Computed values

We ran PW91 on BaSr3Sn4O12 in P-42m, no. 111 and found that its mean electron mass is 0.28 m_e.
When NaLaCd4P4 in P2/m, no. 10 is calculated with GGA-PBEsol (remark: doubtful), the mean electron mass is 0.24 m_e.
When AlIn3S6 in R3, no. 146 is calculated with GGA-PBEsol, the mean electron mass is 0.10 m_e.
When a two-dimensional (2D) nanosheet of W2S3Se in Pm, no. 6 (thickness of 2 layers) is calculated with r²SCAN+D3(BJ), the mean electron mass is 0.31 m_e.
We ran rVV10 on AlInGa4N6 in Cmm2, no. 35 and found that its mean electron mass is 0.12 m_e.
When CsRbGeF6 in F-43m, no. 216 is calculated with PBE+D3(BJ), the mean electron mass is 0.70 m_e.
We ran PW91 on AgBaF3 in Pm-3m, no. 221 (remark: doubtful: the gap is so narrow that the bands may be inverted) and found that its mean electron mass is 0.43 m_e.
When SnCSi22 in Amm2, no. 38 is calculated with r²SCAN, the mean electron mass is 0.27 m_e.